{"compound": "rhombohedral AlAuS2", "space_group": "R-3m", "method": "optB88-vdW", "hole effective mass mh* harmonically averaged over directions [m₀]": 0.636}
{"compound": "monoclinic Sn3ZrS7Se", "space_group": "Pm", "system": "nanosheet, 2 monolayers", "method": "r2SCAN+D3(BJ)", "electron effective mass [m₀]": 0.37}
{"compound": "Hf5Si3", "space_group": "P63/mcm", "system": "Ga substituting for Si, 1 in 12", "method": "HSE06", "electronic density of states near the Fermi level (within about 0.4 eV) [states/eV per atom]": 0.353}
{"compound": "kesterite-type ZnCu2GeS4", "system": "Ca_Zn center, substituted fraction x = 1/5", "method": "r2SCAN", "substitution energy E_sub [eV]": -1.81}
{"compound": "orthorhombic PdTa3(010) slab", "space_group": "Cmmm", "system": "11.0 Å slab", "method": "HSE06", "electronic density of states near the Fermi level (within about 0.2 eV) [states/eV per atom]": 0.732}
{"compound": "monoclinic Ca3N2(100) slab", "space_group": "C2/m", "system": "12.1 Å slab", "experiment": "bulk Ca3N2 (α, anti-bixbyite, Ia-3): band gap = 1.55 eV", "method": "HSE12s", "calculated electronic band gap [eV]": 1.09}
{"compound": "rhombohedral KN3(10-10) slab", "space_group": "R-3m", "system": "10.7 Å slab", "method": "HSE06", "electron affinity (EA) [eV]": 1.74}
{"compound": "SnGe11", "space_group": "P-4m2", "system": "Al substituting for Ge (site 1 of 6), 1 in 44", "method": "optB88-vdW", "remark": "doubtful: it includes the strain energy of another functional's geometry", "substitution energy E_sub [eV]": -0.20}